- Rh-on-Rh(111) thermal ALD with a cyclopentadienyl(butadiene)rhodium dose ahead of each HCHO dose, doses: 10 Pa for 2 s then 100 Pa for 10 s, with 5 s purges: a mean-field microkinetic model on rev-vdW-DF2 (worse than guessing on published processes) (remark: this model missed its lab check; the precursor already loosens a ligand as it lands; the model has no sink for the precursor's carbon, so any that stays limits growth; no growth of Rh, with solid C favoured; that may be false, as this functional puts deposition too far uphill; not yet steady) net Rh growth per cycle (100 °C) 0.00 atoms/nm²
- thermal ALD of RhSi on Si-terminated MnP-type RhSi(011) (axes b < a < c) from [RhCl(PF3)2]2, then Si2H6, doses: 10 Pa for 2 s then 100 Pa for 10 s, with 5 s purges: a mean-field microkinetic model on r2SCAN+rVV10//rev-vdW-DF2 (worse than guessing on published processes) (remark: this model missed its lab check; growth from the precursor alone may be false; some by-products' volatility is assumed; saturation is unsure, as dense layers rebuild the surface; self-limited growth; the amount may depend on the film's assumed reach) net Rh growth per cycle (400 °C) 27 atoms/nm², net Si growth per cycle (400 °C) 36 atoms/nm²